Calculated properties

## tetragonal NaMgP [P4/nmm, tetragonal]
r2SCAN meta-GGA results
m_e*: 0.37 m_e

## orthorhombic ordered K₂CuSb₀.₅As₀.₅ [Amm2, orthorhombic]
r2SCAN+rVV10 results
m_e*: 0.43 m_e

## hexagonal Cs₂Ni₃S₄ [P6₃/mmc, hexagonal]
r2SCAN+rVV10 results
m_e*: 1.30 m_e

## tetragonal RbMnCl₂F [P4/mmm, tetragonal]
r2SCAN+U results
m_e*: 0.44 m_e

## monoclinic C₁₅H₁₈Cl₂O [C2, monoclinic]
r2SCAN+rVV10 results
m_e*: 6.70 m_e

## orthorhombic C₄H₂BrIN₂ [Pnma, orthorhombic]
r2SCAN+rVV10 results
m_e*: 3.10 m_e

## triclinic C₂₆H₃₂N₂O₂ [P1, triclinic]
r2SCAN+rVV10 results
m_e*: 4.80 m_e

## orthorhombic Pm₂NpN₄ [Pbam, orthorhombic]
r2SCAN meta-GGA results
m_e*: 1.30 m_e

## monoclinic CuZnAs₂O₇ [P2₁/c, monoclinic]
r2SCAN meta-GGA results
m_e*: 9.90 m_e

## tetragonal LiFe(SeO₃)₂ [I-42d, tetragonal]
r2SCAN+U results
m_e*: 32.00 m_e

## orthorhombic bismuth orthoborate [Pna2₁, orthorhombic]
r2SCAN meta-GGA results
m_e*: 1.10 m_e

## rhombohedral RbLi₂ScCl₆ [R-3, rhombohedral]
r2SCAN+rVV10 results
m_e*: 9.20 m_e